First-principles data

At the PBEsol on rescaled r2SCAN geometries level, interstitial I in W [Pm-3n] (under 1 bar of I2, if no compound forms) (remark: not checked against measurements; the small cell strains the interstitial, raising its energy) shows a log₁₀ solubility of I (I/host atomic ratio) at 100 °C of -155.5, a log₁₀ solubility of I (I/host atomic ratio) at 400 °C of -88.4 and a log₁₀ solubility of I (I/host atomic ratio) at 800 °C of -57.2.
According to DD-PBE0 on HSE06 geometries, the gallium–magnesium complex (Ga_Si–Mg_Si) in 4H-silicon carbide (4H polytype, charge -1, spin 1, on the hexagonal site of Si and the quasi-cubic site of Si, about C1 symmetry, nucleus: Si with 4 C at 1.85 to 1.89 Å, 5.02 Å from the atom with the most spin) (remark: the ground state is unsure; the isotropic part lacks core polarization) has an isotropic part of the ²⁹Si hyperfine tensor of 12.4 MHz and an axial component b of the ²⁹Si hyperfine tensor (A∥ = a + 2b) of 0.18 MHz.
At the HISS level, the iron–vacancy complex (Fe_Ga–V_Ga) in wurtzite gallium nitride (total magnetic moment 2 μB for q = 0 and 3 μB for q = -1) (remark: the spin is unsure; may be a broken-symmetry spin state; such barriers missed their lab check, and real ones can be far lower) shows a nonradiative electron capture barrier in the Marcus approximation, charge state 0 before capture of 0.80 eV and a Marcus hole-capture barrier, q = -1 of 0.47 eV.
At the r2SCAN ΔSCF level, the aluminum–titanium complex (Al_Zr–Ti_Hf) in HZO (HfZrO4) [Pc] (polar orthorhombic phase, Hf and Zr in alternate (001) planes, charge -1, atom: O with 1 Ti at 1.89 Å, 1 Zr at 2.06 Å and 1 Hf at 2.17 Å, 1.9 Å from the defect) (remark: such values missed their lab check) shows an O 1s BE shift referenced to the same crystallographic site in the pristine host of -0.72 eV, an O 1s core-level binding energy shift relative to the average over O sites in the perfect crystal of -0.51 eV, an initial-state term of ΔE_B(O 1s) (defective minus perfect crystal, same site) of -0.49 eV and a screening contribution to the O 1s binding-energy shift with respect to the corresponding site in the pristine crystal of -0.23 eV.
According to DD-r2SCAN, As on Si's site next to S on O's site in alpha-quartz SiO2 [P3221] (in its lowest form at each charge) (remark: not checked against measurements) has an ε(+1/0) − E_v of 6.08 eV, a linear pressure coefficient of ε(+1/0) − E_VBM of 101 meV/GPa and a d[E_C − ε(+1/0)]/dP of 28 meV/GPa.
At the r2SCAN meta-GGA level, Y on Ti's site next to interstitial H in anatase TiO2 [I41/amd] (charge 0, C1 but nearly Cs symmetry, local vibrational mode: the 2nd highest of 2, a bend or wag of H across its bond to O) shows a mode kinetic energy fraction on the defect H of 0.79, a modal KE fraction (O neighbour, 0.97 Å from defect H) of 0.04 and a vibration angle of the defect's H atom with respect to the c-axis of 90 deg.
According to rev-vdW-DF2, the reaction SiH4* + Cl* → SiH3* + HCl* on Si-terminated PtSi(011) (axes b < a < c) precovered with 6.3 Cl per nm² (1.58 nm² cell) (remark: this method missed its lab check on clean surfaces' barriers; the layer rearranges into a higher form than its reference, and a lower one may exist; only an estimate, as no saddle converged) has a transition-state energy relative to the separately adsorbed reactants of 0.70 eV.
At the r2SCAN meta-GGA level, S trapped at a vacancy of Ir in IrSi [Pnma] (S next to 4 Si and 1 Ir) (remark: rough, from a coarse k-mesh) shows a relaxation volume of 6.9 Å³.
According to r2SCAN+rVV10, one He atom in glassy GeSe2 (guest at the saddle point, in the migration bottleneck of one glass model, centred 2.58 Å from the nearest atom before gas insertion, tightest contact He to Se 2.72 Å) (remark: a learned potential made the glass) has a highest harmonic frequency from the guest-only partial Hessian of 360 cm⁻¹ and a harmonic vibrational frequency of the guest's 2nd highest mode with the glass atoms frozen of 250 cm⁻¹.
According to r2SCAN meta-GGA, an In atom (bonded to 6 O; 2.97 Å from the defect) at an O vacancy (charge +2; the missing O was bonded to 3 In; nearest metals In at 2.2 Å, In at 2.4 Å, In at 2.6 Å, In at 3.0 Å and In at 3.4 Å) in non-crystalline In2O3 (remark: not checked against measurements; a learned potential made the glass; without the cell's charged background, about 0.2 eV higher per unit of positive charge; with the core hole its sign may differ) has an In 1s binding energy shift without final-state effects, relative to the In average in the defect-free film of -0.26 eV and an initial-state ΔBE(In 1s) vs. the same atom without the defect of -0.09 eV.
At the HSE06 on r2SCAN geometries level, an In atom (bonded to 5 O; 3.51 Å from the defect) at interstitial H (charge -1; as a hydroxyl; nearest metals Zn at 2.3 Å, Zn at 2.3 Å, Zn at 2.5 Å, Zn at 2.6 Å and Zn at 2.8 Å) in amorphous indium gallium zinc oxide with an atomic ratio of In:Ga:Zn = 2:1:3 (remark: such values missed their lab check, which had only other elements; a learned potential made the glass; metals trap two of the electrons, and in HSE06 such forms are almost never as stable as charge +1; includes a lasting rearrangement of the glass) shows an indium-115 quadrupolar coupling C_Q of 222 MHz.
According to harmonic transition-state theory on r2SCAN+rVV10//rev-vdW-DF2, SiHCl3* dissociating into SiCl3* and H* on Ru/Si-terminated RuSi (CsCl type) (110) precovered with 6.2 CO per square nanometre (slab cell with a surface area of 0.97 nm²) (remark: the same calculation in rev-vdW-DF2 missed its lab check on clean surfaces' barriers; DFT didn't follow the whole path; may be too fast, as any rise to the separated fragments isn't counted) has a 200 °C forward rate constant, log10(k/s⁻¹) of 9.0, a 300 °C forward rate constant, log10(k/s⁻¹) of 9.4, a 400 °C forward rate constant, log10(k/s⁻¹) of 9.8 and a log10 γ (reaction probability per gas-phase collision with the surface, no blocking by the layer, 300 °C) of -1.2.
At the RPBE on r2SCAN+rVV10 geometries level, an MFM capacitor at V = 0 (film: Pca21 Hf0.5Zr0.5O2 (111), both electrodes: Ru (0001)) (6 cation planes thick, ordered alloy, hcp Ru strained to fit the film, abrupt single-domain model, polarization counted from cubic fluorite, with Ge in place of all the outermost cations at its top interface, at the top electrode) (remark: the same calculation in r2SCAN+rVV10 missed its lab check; includes any change in the interface's bonding) shows an electron barrier change ΔΦ_n upon polarization switching (away from the electrode minus toward it) of 0.15 eV.
At the r2SCAN+rVV10 level, a polar o-phase (Pca21) ZrO2 (111) film with 6 layers of metal ions and vacuum on both sides (polar axis c, with 1 × (OH⁻ added on the positive face and H⁺ added on the negative face), doped with 2 N for O and 1 O vacancy per 46 Å² cell, dopants in the outermost cation layer at the polarization's negative face) (remark: not checked against measurements; includes a lasting rearrangement of the host; sensitive to the arrangement of H) shows a Δ[E_vac(+P face) − E_vac(−P face)] on doping of -0.23 eV.
According to HSE06 ΔSCF on r2SCAN geometries, a Ga atom (with a share of the trapped electrons; neighbours O at 1.88, 1.94, 1.96 and 2.03 Å; nearest metal Ga at 2.57 Å; 4.29 Å from the defect) at interstitial H (charge -1; as a hydroxyl; nearest metals Ga at 2.4 Å, In at 2.4 Å, Ga at 2.5 Å, Zn at 2.6 Å and Ga at 2.7 Å) in amorphous indium gallium zinc oxide with an atomic ratio of In:Ga:Zn = 1:4:1 (remark: not checked against measurements; a learned potential made the glass; metals trap two of the electrons, and in HSE06 such forms are almost never as stable as charge +1; without the cell's charged background, about 0.2 eV higher per unit of positive charge) has a Ga 2p XPS binding energy shift vs. the mean over Ga atoms in the defect-free film of 0.08 eV.
At the rev-vdW-DF2 level, an ordered monolayer of the carboxylic acid C7H6O2 (R-COOH → RCOO* + ½ H2, R = phenyl) on bare (110)-oriented tantalum surface (5.21 molecules/nm², 2 per cell) (remark: this kind of calculation missed its lab check; such changes were mostly too negative; a carboxylate has bent over, and binds through its carbon too) shows a ΔWF upon coating of -1.28 eV.